Computed values

PBEsol on HSE06 geometries gives the Y_{Hf} defect in hafnium zirconate (Pc) (polar orthorhombic phase, Hf and Zr in alternate (001) planes, charge 0, spin 1/2, about C1 symmetry, nucleus: Zr with 7 O at 2.03 to 2.29 Å, 2.29 Å from the atom with the most spin) (remark: a lower, rearranged state exists; the defect's images may have set the spin's place; the isotropic part is numerically unsure by about 3 MHz; the isotropic part lacks core polarization) an isotropic hyperfine parameter a for zirconium-91 of 3.97 MHz.